Calculated properties

MS1 run on LuRu2B2 (I4/mmm) finished: density of states N(E) averaged over approximately EF ± 0.2 eV = 0.389 states/eV per atom
WC run on Ga3B2As4Sb (Imm2, no. 44) finished: density of states N(E) averaged over approximately EF ± 0.2 eV = 0.047 states/eV per atom
optB86b-vdW run on Au2Pt2Mo (P-3m1, no. 164), -1% strain applied along the [1-100] axis finished: density of states N(E) averaged over approximately EF ± 0.2 eV = 0.869 states/eV per atom
DFT-LDA run on Zn2AuGe (P63/mmc, no. 194) finished: density of states N(E) averaged over approximately EF ± 0.2 eV = 0.370 states/eV per atom
r2SCAN-L run on TiP (R3m) finished: density of states N(E) averaged over approximately EF ± 0.2 eV = 0.384 states/eV per atom, mean Fermi speed = 2.541 10⁵ m/s
DFT (r2SCAN) run on Al5Ru (Pmmm, no. 47) finished: density of states N(E) averaged over approximately EF ± 0.2 eV = 0.372 states/eV per atom, direction-averaged ωp = 6.748 eV, direction-averaged ρλ = 10.19 10⁻¹⁶ Ω m²
rev-vdW-DF2 run on Hf2GeN (P63/mmc, no. 194), (0001) in-plane biaxial strain of +1.2% finished: density of states N(E) averaged over approximately EF ± 0.2 eV = 0.367 states/eV per atom, half-trace of the in-plane stress tensor (compression negative) = 2.196 GPa
r2SCAN+SOC run on Mo2Si (I4/mcm, no. 140) finished: density of states N(E) averaged over approximately EF ± 0.2 eV = 0.722 states/eV per atom
DFT (r2SCAN) run on ZnAu2Pt (P4mm, no. 99) finished: density of states N(E) averaged over approximately EF ± 0.2 eV = 0.280 states/eV per atom, mean Fermi speed = 10.50 10⁵ m/s, direction-averaged ωp = 7.380 eV, intraband plasma frequency ωp (E ∥ ab) = 7.122 eV, free-carrier plasma energy in the c direction = 7.870 eV, direction-averaged ρλ = 10.19 10⁻¹⁶ Ω m²
hybrid DFT (HSE06) run on TaZr3CN3 (Pmm2), on the lattice of HfZr3CN3 (remark: doubtful: the k-mesh, or the interpolation on it, may be too coarse) finished: density of states N(E) averaged over approximately EF ± 0.2 eV = 0.256 states/eV per atom
hybrid DFT (HSE06) run on InNb4C2S (P-6m2, no. 187) finished: density of states N(E) averaged over approximately EF ± 0.2 eV = 0.299 states/eV per atom
r2SCAN+SOC run on WTa (Cmm2, no. 35) finished: density of states N(E) averaged over approximately EF ± 0.2 eV = 0.747 states/eV per atom
DFT-LDA run on Zr2Nb2Cu (I4/mmm) finished: density of states N(E) averaged over approximately EF ± 0.2 eV = 1.142 states/eV per atom
BEEF-vdW run on TiVSiC3 (P3m1, no. 156), pressurized to 3 GPa finished: density of states N(E) averaged over approximately EF ± 0.2 eV = 0.445 states/eV per atom
hybrid DFT (HSE06) run on Zn3Cu2Sc3 (P-62m, no. 189) finished: density of states N(E) averaged over approximately EF ± 0.2 eV = 0.651 states/eV per atom
DFT-LDA run on ordered HfTa0.5Nb0.5C2 (Pmm2, no. 25) finished: density of states N(E) averaged over approximately EF ± 0.2 eV = 0.287 states/eV per atom
GW (G₀W₀@PBEsol) run on B2 RuV, +3% strain applied along the [111] axis finished: density of states N(E) averaged over approximately EF ± 0.2 eV = 1.729 states/eV per atom, mean Fermi speed = 2.593 10⁵ m/s
DFT-LDA run on VYB4 (P6/mmm, no. 191) finished: density of states N(E) averaged over approximately EF ± 0.2 eV = 0.200 states/eV per atom, polycrystalline shear modulus in the Voigt-Reuss-Hill approximation = 230.9 GPa, aggregate Young's modulus Y (VRH) = 522.3 GPa, elastic stiffness coefficient c11 = 567.0 GPa, elastic stiffness coefficient c12 = 50.28 GPa, elastic stiffness coefficient c13 = 111.5 GPa
DFT (PBEsol) run on NiCoHfSi3 (R3m, no. 160), pressurized to 8 GPa finished: density of states N(E) averaged over approximately EF ± 0.2 eV = 0.348 states/eV per atom
DFT (PBEsol) run on NiHf5 (P4/mmm, no. 123), in the Hf5Pd lattice finished: density of states N(E) averaged over approximately EF ± 0.2 eV = 1.042 states/eV per atom
DFT (r2SCAN) run on AlNi6Zr (P4/mmm, no. 123), (110) in-plane biaxial strain of -3% finished: density of states N(E) averaged over approximately EF ± 0.2 eV = 0.638 states/eV per atom, strain energy Es = 23.33 meV per atom, half-trace of the in-plane stress tensor (compression negative) = -10.65 GPa
DFT (PBEsol) run on Zr2N (Pnnm, no. 58) finished: density of states N(E) averaged over approximately EF ± 0.2 eV = 0.524 states/eV per atom, direction-averaged ωp = 3.989 eV, direction-averaged ρλ = 14.22 10⁻¹⁶ Ω m², energy relative to the P42/mnm phase = 0.00 meV per atom
DFT (PBEsol) run on molybdenum diphosphide (Cmc21, no. 36), (100) in-plane biaxial strain of -1% finished: density of states N(E) averaged over approximately EF ± 0.2 eV = 0.172 states/eV per atom, strain energy Es = 3.881 meV per atom, half-trace of the in-plane stress tensor (compression negative) = -4.381 GPa
rSCAN run on Pt2SSe3 (Cm), at 2 GPa finished: density of states N(E) averaged over approximately EF ± 0.2 eV = 0.164 states/eV per atom